Calculated properties

[r2SCAN+rVV10] Na3BS3 in C2/c: net moment = 0.00 μB per atom